Computed values

Formula; System; Theory; Remark; Result
a-InGaZnO₄ (low density, 5.53 g/cc); "O atom (bonded to 1 In, 1 Ga and 1 Zn; 3.86 Å from the defect) at an O vacancy (charge +2; the missing O was bonded to 1 In, 1 Ga and 1 Zn; nearest metals Zn at 2.4 Å, In at 2.5 Å, Ga at 2.7 Å, Zn at 3.0 Å and In at 3.2 Å)"; r²SCAN; "such values missed their lab check; a learned potential made the glass"; "¹⁷O quadrupole coupling C_Q (eQV_zz/h) 4.81 MHz; electric-field-gradient (EFG) asymmetry η 0.72"
gas-phase dissociative ionization e⁻ + BH2(NMe2) → BH2 + NMe2⁺ + 2 e⁻; -; ωB97M-V//ωB97X-D3(BJ); "not checked against measurements; a ground state's spin is unsure; the ion is taken intact, though it has a lower isomer"; 0 K thermochemical limit for the reaction 14.52 eV